Crystal, Symmetry, Theory, Result
orthorhombic AgSnTeS₄, No. 74, r2SCAN meta-GGA, intraband plasma frequency 2.41 eV; root-mean-square Fermi velocity 3.99 ×10⁵ m/s; interconnect figure of merit ρλ 35.9 ×10⁻¹⁶ Ω m²; minimum plasma frequency 1.83 eV; largest intraband plasma frequency 3.28 eV; resistivity scaling figure of merit ρλ for the best axis 19.6 ×10⁻¹⁶ Ω m²
tetragonal CaAu₆Sn₂, No. 123, r2SCAN meta-GGA, intraband plasma frequency 5.17 eV; root-mean-square Fermi velocity 8.96 ×10⁵ m/s; interconnect figure of merit ρλ 17.0 ×10⁻¹⁶ Ω m²; minimum plasma frequency 4.47 eV; largest intraband plasma frequency 5.49 eV; resistivity scaling figure of merit ρλ for the best axis 15.4 ×10⁻¹⁶ Ω m²
triclinic TlFe₂SnO₆, No. 1, r²SCAN+U, intraband plasma frequency 0.49 eV; root-mean-square Fermi velocity 1.67 ×10⁵ m/s; interconnect figure of merit ρλ 600 ×10⁻¹⁶ Ω m²; minimum plasma frequency 0.46 eV; largest intraband plasma frequency 0.52 eV; resistivity scaling figure of merit ρλ for the best axis 477 ×10⁻¹⁶ Ω m²
orthorhombic Y₃Rh₆Si₅, No. 59, r2SCAN meta-GGA, intraband plasma frequency 2.80 eV; root-mean-square Fermi velocity 3.73 ×10⁵ m/s; interconnect figure of merit ρλ 24.9 ×10⁻¹⁶ Ω m²; minimum plasma frequency 2.21 eV; largest intraband plasma frequency 3.63 eV; resistivity scaling figure of merit ρλ for the best axis 15.7 ×10⁻¹⁶ Ω m²
orthorhombic BaNiZn₂, No. 63, r2SCAN meta-GGA, intraband plasma frequency 4.07 eV; root-mean-square Fermi velocity 4.97 ×10⁵ m/s; interconnect figure of merit ρλ 16.2 ×10⁻¹⁶ Ω m²; minimum plasma frequency 2.65 eV; largest intraband plasma frequency 4.81 eV; resistivity scaling figure of merit ρλ for the best axis 11.4 ×10⁻¹⁶ Ω m²
cubic TaVMoFe, No. 216, r2SCAN meta-GGA, intraband plasma frequency 4.86 eV; root-mean-square Fermi velocity 4.93 ×10⁵ m/s; interconnect figure of merit ρλ 10.9 ×10⁻¹⁶ Ω m²; current spin polarization -6 %
Zr4RhBi2, I4/mcm, r2SCAN meta-GGA, intraband plasma frequency 1.98 eV; root-mean-square Fermi velocity 2.97 ×10⁵ m/s; interconnect figure of merit ρλ 39.1 ×10⁻¹⁶ Ω m²; minimum plasma frequency 1.46 eV; largest intraband plasma frequency 2.74 eV; resistivity scaling figure of merit ρλ for the best axis 18.6 ×10⁻¹⁶ Ω m²
hexagonal Pd₈Se, No. 189, r2SCAN meta-GGA, intraband plasma frequency 2.88 eV; root-mean-square Fermi velocity 2.17 ×10⁵ m/s; interconnect figure of merit ρλ 15.1 ×10⁻¹⁶ Ω m²; minimum plasma frequency 2.16 eV; largest intraband plasma frequency 3.94 eV; resistivity scaling figure of merit ρλ for the best axis 8.58 ×10⁻¹⁶ Ω m²